First-principles data

trigonal Sr₃Al₃Ge₂SbO₁₄ [P321], Al-site vacancy, at the allowed chemical potentials that minimize its formation energy by r2SCAN with HSE06 band edges → defect formation energy with E_F halfway between the VBM and CBM 4.73 eV
orthorhombic Ba₃SnTeS₄ [Cmcm], F at the S position, at (0, 0.11, 0.55), Wyckoff 8f, defect E_form minimized over allowed chemical potentials by r2SCAN+rVV10 with HSE06 band edges → defect formation energy with E_F halfway between the VBM and CBM 1.08 eV
pseudowollastonite-type SrSiO₃, Tm at the Sr position, at (0.09, 0.24, 0.5), Wyckoff 8f, defect E_form minimized over allowed chemical potentials by r2SCAN with HSE06 band edges (remark: further charges may be stable) → defect formation energy with E_F halfway between the VBM and CBM -0.31 eV
tetragonal BeZnSn₂As₄ [I4̄], antisite Zn on the Be sublattice, at the allowed chemical potentials that minimize its formation energy by r2SCAN with HSE06 band edges → defect formation energy with E_F halfway between the VBM and CBM 0.08 eV
monoclinic ordered AgAlTe₀.₅Se₁.₅ [C2], Ag-site vacancy, at the allowed chemical potentials that minimize its formation energy by r2SCAN+rVV10 with HSE06 band edges → defect formation energy with E_F halfway between the VBM and CBM 0.08 eV
hexagonal AgCoO₂ [P6₃/mmc], H in an interstitial position, at the allowed chemical potentials that minimize its formation energy by r2SCAN with HSE06 band edges (remark: further charges may be stable) → defect formation energy with E_F halfway between the VBM and CBM 1.75 eV
Lu₃Ga₅O₁₂ garnet, F at the O position, at the allowed chemical potentials that minimize its formation energy by r2SCAN with HSE06 band edges (remark: further charges may be stable) → defect formation energy with E_F halfway between the VBM and CBM -0.12 eV
tetragonal BeZnSi₂As₄ [I4̄], O at the As position, at the allowed chemical potentials that minimize its formation energy by r2SCAN with HSE06 band edges → defect formation energy with E_F halfway between the VBM and CBM 3.40 eV